r2SCAN+rVV10 gives (010)-oriented NiSi (Pnma axes, b shortest) with 3.5 iodine atoms per square nanometer adsorbed on its previously bare surface (surface unit cell of 1.13 nm²) (remark: a rebuilt layer, which a real surface needn't reach; from a provisional projection; the starting surface has a lower form) a mean ICOHP before surface modification of the Si–Ni and Si–Si backbonds that stay unbroken (surface Si that binds 1 of the added I atoms) of -2.38 eV and a mean ICOHP of the unbroken Si–Ni and Si–Si backbonds after surface modification (surface Si bound to 1 of the added I atoms) of -2.26 eV.